crystal, system, functional, remark, log10 of the reaction rate per free site in s⁻¹ from the gas phase at 1 Torr and 25 °C, log10 of the reaction rate per free site in s⁻¹ from the gas phase at 1 Torr and 250 °C, log10 of the reaction rate per free site in s⁻¹ from the gas phase at 1 Torr and 600 °C
"Si(110), with one H on each top Si atom", "etch step (*Si)(*SiH)2SiF + H2O(g) → (*Si)(*SiH)SiF(OH) + *SiH2 (H2O breaking the Si-Si chain bond), 1.25 nm² cell", transition-state theory on RPBE//r²SCAN+rVV10, r2SCAN+rVV10 missed its lab check on barriers, -33.6, -18.2, -9.8